DFT results

Q: What does transition-state theory on HSE06-D3(BJ)//r2SCAN+rVV10 give for the reaction [C4H7O2]* + MoO2Cl2 → Cl* + [C4H7O2]MoO2Cl at a full inhibitor layer of butanoic acid (bound by nPrCOOH + NH2* → C4H7O2* + NH3; 4.3 per nm²), less one molecule per cell, on amorphous Si3N4 surface with 4.3 NH2 nm⁻² and 4.3 NH nm⁻² (1.16 nm² supercell, gas pressure 10 Pa) (remark: not checked against measurements; an unconfirmed saddle; its edge-sharing tetrahedra may be unusually reactive; one patch of a glass that a learned potential made; the slab has a lower form; with estimated vibrations)?
A: The decadic logarithm of the rate coefficient in s⁻¹ for reaction out of the adsorbed state at 400 °C is 0.6.

Q: What does transition-state theory on rev-vdW-DF2//r2SCAN+rVV10 give for the reaction O-H* + Mo(cht)(CO)3 → O-Mo(CO)3(cht·H)* (Mo(cht)(CO)3 = tricarbonyl(cycloheptatriene)molybdenum) at a full inhibitor layer of trimethoxy(propyl)silane (bound by Si(nPr)(OMe)3 + H* → SiC5H13O2* + CH4O; 2.8 per nm²) on amorphous SiO2 with 4.1 OH per 100 Å² of surface (1.45 nm² supercell, gas pressure 10 Pa) (remark: not checked against measurements; from a constrained structure, not a true saddle; one patch of a glass that a learned potential made; the slab has a lower form; with estimated vibrations)?
A: The decadic logarithm of the rate coefficient in s⁻¹ for reaction out of the adsorbed state at 250 °C is -14.8.